Calculated properties

| Formula | Case | Method | Remark | Initial-state O 1s binding-energy shift (relative to its element's mean in the defect-free film) [eV] | Initial-state O 1s binding-energy shift (relative to the same atom without the defect) [eV] |
|---|---|---|---|---|---|
| InGaZnO₄ quenched into the amorphous state at 270 K ps⁻¹ | O atom (bonded to 3 Ga; 2.60 Å from the defect) at interstitial H (charge -1; as a hydroxyl; nearest metals Ga at 2.5 Å, Ga at 2.6 Å, Zn at 2.6 Å, Ga at 2.8 Å and Zn at 2.9 Å) | r2SCAN | not checked against measurements; a learned potential made the glass; it may ionize in a larger cell; metals trap two of the electrons, and in HSE06 such forms are almost never as stable as charge +1; without the cell's charged background, about 0.2 eV higher per unit of positive charge; with the core hole its sign may differ | 0.47 | 0.18 |